DFT results

DFT-r2SCAN gives Ba₇Ga₃O₂ (Cmmm) a ΔH_f of -1.12 eV/atom.

DFT-PBEsol gives Ge3PbC4 (Pm) a ΔH_f of 0.88 eV/atom.

DFT (LDA) predicts that Ta₄MoSSe₉ (R3m) (remark: doubtful: it includes the strain energy of another functional's geometry) has a ΔH_f of -0.82 eV/atom.

DFT-r2SCAN predicts that HfZr₂NiSi₄ (Pm) has a ΔH_f of -0.62 eV/atom.

r2SCAN+D3(BJ) gives W₃VSe₈ (P6̄m2) (remark: doubtful: it includes the strain energy of another functional's geometry) a ΔH_f of -0.68 eV/atom.

RPA@r2SCAN predicts that LaNi₂In (R3̄m) has a ΔH_f of -0.32 eV/atom.

DFT-r2SCAN gives CaIn₂Po₄ (I422) a ΔH_f of -0.62 eV/atom.

MACE-MPA-0 (machine-learned potential) gives InBiS₂ (R3̄m) a ΔH_f of -0.38 eV/atom.

Experimentally, U3O8 (Amm2) has a formation enthalpy of -3536 kJ/mol (298 K, combustion calorimetry). DFT-r2SCAN predicts that beta-U₃O₈ has a ΔH_f of -3.44 eV/atom.

DFT-HSE06 predicts that In₂Cu₃ (R3̄m) has a ΔH_f of 0.20 eV/atom.

DFT-PBEsol predicts that HgMg₇S₆Se₂ (P3m1) has a ΔH_f of -1.20 eV/atom.

SevenNet-l3i5 (machine-learned potential) predicts that TiZnMg₂ (P4/mmm) has a ΔH_f of 0.00 eV/atom.

WC predicts that MgAg2SiS2TeSe (Cc) (remark: doubtful: it includes the strain energy of another functional's geometry) has a ΔH_f of -0.30 eV/atom.

DFT-HSE06 gives BeCdHgSe₃ (Cm) a ΔH_f of -0.62 eV/atom.

PET-MAD-S 1.6+D3(BJ) (machine-learned potential) predicts that Sb₂Ga₂SSe₅ (Cm) has a ΔH_f of -0.44 eV/atom.

MACE-MPA-0 (machine-learned potential) gives Sn3In2Se3Te3 (C2/m) a ΔH_f of -0.32 eV/atom.

SevenNet-0 (machine-learned potential) predicts that Mg₅S₄Te (I4̄) has a ΔH_f of -1.29 eV/atom.

DFT-r2SCAN predicts that ZnVAlO₄ (Imma) (FM ordering) has a ΔH_f of -2.67 eV/atom.

When Co2P (Pnma) is measured, the formation enthalpy is -196 kJ/mol, or -0.677 eV/atom (298 K). DFT-HSE06 predicts that Co₂P (I4/mmm) has a ΔH_f of -0.25 eV/atom.

LAK predicts that Ca₃Ga₂O₆ (I4/mmm) has a ΔH_f of -2.74 eV/atom.

MACE-MPA-0+D3(BJ) (machine-learned potential) predicts that K₃AlP₂ (C2/c) (remark: doubtful: it relaxed to a cell whose proportions differ from the given one's by over 8%) has a ΔH_f of -0.29 eV/atom.

In experiments on UAs (Fm-3m), the formation enthalpy is -234.3 kJ/mol (298 K). DFT-PBEsol predicts that UAs (P6₃/mmc) has a ΔH_f of -0.01 eV/atom.

optB88-vdW predicts that HfTiCu (Cmmm) (remark: doubtful: it includes the strain energy of another functional's geometry) has a ΔH_f of -0.12 eV/atom.

DFT-r2SCAN predicts that Pt₄Cu₃AgSb₈ (P3̄m1) has a ΔH_f of -0.26 eV/atom.